Task: estimate the PET-OMat-S (machine-learned potential) result for HgZnSe2 [P-4m2] (remark: doubtful: it includes the strain energy of another functional's geometry).
Answer: structural energy difference relative to the P-3m1 form -126.7 meV per atom

Q: What does PW91 give for Sr2AlTaO6 [P4/mmm] (on the lattice of Sr2ScTaO6) (remark: doubtful)?
A: The directionally averaged hole effective mass (harmonic mean) is 1.305 m0.